First-principles data

Formula & Space group & Case & Functional & Remark & Result & measured \\
\hline
Ge2PoO6 & P-31m & - & r2SCAN with spin-orbit coupling & - & r2SCAN spin splitting at the valence band maximum 0.000 meV; r2SCAN-calculated Rashba SOC parameter α of the VB edge 0.00 eV Å; CBM spin splitting (r2SCAN) 0.000 meV; CBM Rashba splitting parameter calculated with r²SCAN 0.00 eV Å; valley splitting at the valence band maximum (r2SCAN) 0.000 meV & - \\
Li2RuO3 & C2/m & - & DFT-r2SCAN & - & ΔH$_{f}$ -1.72 eV/atom & - \\
GaZr2GeTe2 & P-4m2 & - & r2SCAN+rVV10 & - & atomic volume 21.5 Å³ per atom & - \\
Heusler Ag$_{2}$InLi & Fm$\bar{3}$m & - & r2SCAN, for the best-conducting or the mean polarisation & - & lowest plasmon resonance energy (max-conductivity or avg. polarization) 2.60 eV & - \\
tetragonal BrClRb & I4/mmm & - & DFT-HSE06 & - & computed VBM–CBM gap 3.32 eV & - \\
triclinic Ti$_{2}$O$_{3}$(OH)$_{2}$·2H$_{2}$O & P$\bar{1}$ & - & DFT-r2SCAN & - & volumetric mass density 2.66 g/cm³; energy above the convex hull of competing phases 46 meV/atom; atomisation energy per atom 4.80 eV/atom & - \\
rhombohedral AgCs$_{2}$Rb$_{3}$Sb$_{2}$ & R3m & - & r2SCAN+rVV10, harmonic & - & ω$_{max}$ (r2SCAN) 195 cm^-1; largest imaginary phonon frequency (r2SCAN, given as negative, 0 if none) 0 cm^-1; softest optical mode frequency at the Γ point (r2SCAN, negative for an unstable mode) 35 cm^-1; mean vibration frequency of rubidium atoms with the r²SCAN meta-GGA 65 cm^-1; r2SCAN rms vibrational amplitude of Rb per Cartesian direction at 0 K 0.0598 Å; ⟨F⟩_Rb (r²SCAN) 24 N/m & - \\
rhombohedral Cl$_{6}$HgPd & R$\bar{3}$ & - & r2SCAN+rVV10 & - & atomic volume 22.7 Å³ per atom & - \\
NaCrTe2 & P-3m1 & - & DFT-r2SCAN & - & separation ΔE between the top valence band and the next lower band at the hole band edge 0.00 eV; minimum energy separation to the next conduction band for states near the CBM 0.24 eV; smallest energy separation to the next band among states near the valence band maximum 0.00 eV & - \\
cubic NaPtSb & F$\bar{4}$3m & wavelength: 633, thickness: 10 & PBEsol, from the optical spectrum & - & conduction-electron plasma energy 6.16 eV & - \\
hexagonal PoTh & P6$_{3}$/mmc & - & r2SCAN+rVV10 & - & magnetic moment per atom 0.00 μB per atom & - \\
orthorhombic gold(I) sulfate & C222 & - & DD-r2SCANH with spin-orbit coupling & - & DD-r²SCANH direct–fundamental gap difference E$_{g}$,dir − E$_{g}$ 0.03 eV & - \\
rhombohedral H$_{5}$La$_{2}$ & R$\bar{3}$m & - & r2SCAN+rVV10, from the Fermi surface & - & mean intraband plasma frequency 2.82 eV & - \\
orthorhombic scandium(III) chloride & Immm & - & DFT-r2SCAN & - & ΔH$_{f}$ -2.39 eV/atom & ScCl3 (R-3): formation enthalpy = -922 kJ/mol (298 K) \\
monoclinic AsK$_{3}$S$_{11}$Ta$_{2}$ & Cc & - & r2SCAN+rVV10 & - & ΔH$_{f}$ -0.98 eV/atom & - \\
orthorhombic AsPRu & Pmn2$_{1}$ & - & r2SCAN+rVV10 & - & ΔH$_{f}$ -0.58 eV/atom & - \\
tetragonal H$_{3}$Li$_{3}$Pt & P4/mmm & - & DFT-PBEsol & - & ρ(300 K) 10.4 μΩ cm & - \\
Ca2H2(CN2) & P-3m1 & - & r2SCAN+rVV10 & - & atomic volume 13.8 Å³ per atom & - \\
tetragonal Br$_{4}$IIn$_{4}$Rb & P4 & - & r2SCAN+rVV10 & - & magnetic moment per atom 0.00 μB per atom & - \\
trigonal CaCd$_{2}$Sb$_{2}$ & P$\bar{3}$m1 & - & DFT-HSE06 & - & computed VBM–CBM gap 0.81 eV & - \\
trigonal ClSZr & P3m1 & - & r2SCAN+rVV10 & - & magnetic moment per atom 0.00 μB per atom & - \\
Rb2SeBr4 & P4/mmm & - & r2SCAN+rVV10 with independent particles and HSE06's gap, where absorption reaches 1 per μm & by direct transitions alone, 1.48 eV above the indirect gap & absorption onset (α = 1 μm⁻¹) 3.93 eV & - \\
hexagonal CIY$_{2}$ & P6$_{3}$/mmc & - & DFT-PBEsol & - & ρ(300 K) 43.7 μΩ cm & - \\
rhombohedral F$_{6}$Hg$_{3}$Sn & R$\bar{3}$ & - & DFT-r2SCAN & - & computed VBM–CBM gap 2.50 eV & - \\
tetragonal I$_{4}$PtRb$_{2}$ & P4/mmm & - & r2SCAN+rVV10 & - & static dielectric constant ε$_{0}$ 5.1 & - \\
Sb2O2IBr & No. 8 & - & r2SCAN+rVV10 & - & atomic volume 23.8 Å³ per atom & - \\
dolomite-type B$_{2}$BaO$_{6}$Sn & - & temperature: 300 & Boltzmann equation in PET-OMat (on a structure that the potential relaxed and DFT didn't) & - & mean phonon thermal conductivity κ$_{ph}$ at 300 K from the Peierls-Boltzmann equation with a learned interatomic potential 3.20 W m⁻¹ K⁻¹; κ$_{ph}$ at 300 K along the most thermally conductive direction, from the BTE using a machine learning potential (MLP) 3.60 W m⁻¹ K⁻¹; min. principal κ$_{L}$ (300 K, BTE, MLIP) 2.50 W m⁻¹ K⁻¹; κ$_{ph}$ anisotropy ratio (max/min, 300 K, MLFF + BTE) 1.42; MLIP-BTE average κ$_{lat}$ at 300 K with no isotope scattering 3.30 W m⁻¹ K⁻¹; phonon ⟨Γ/ω⟩ at 300 K (MLIP, BTE) 2.8 % & thermal conductivity = 5.3 W/(m K) (dolomite type, ceramic) \\
trigonal Be$_{2}$CaLaSi$_{2}$ & P$\bar{3}$m1 & - & DFT-PBEsol & - & ΔH$_{f}$ -0.47 eV/atom & - \\
TiSe2 & R-3m & - & DFT-r2SCAN & - & volumetric mass density 4.45 g/cm³; energy above the convex hull of competing phases 14 meV/atom; atomisation energy per atom 4.53 eV/atom; density of states at the Fermi energy 0.17 per eV per atom & TiSe2 (P-3m1): cohesive energy = 4.49 eV per atom (heats of formation); TiSe2 (hexagonal, P-3m1): density = 5.26 g/cm³ \\
cubic GePtZn & F$\bar{4}$3m & - & DFT-r2SCAN & - & magnetic moment per atom 0.00 μB per atom & - \\
(101) tetragonal beryllium hydride surface & I$\bar{4}$2d & - & DFT-r2SCAN & - & surface energy γ 0.30 J m-2 & - \\
orthorhombic Se$_{4}$Sn$_{2}$Sr & Ama2 & - & DFT-r2SCAN & - & computed smallest valence-to-conduction band separation at the same k-point 1.65 eV & - \\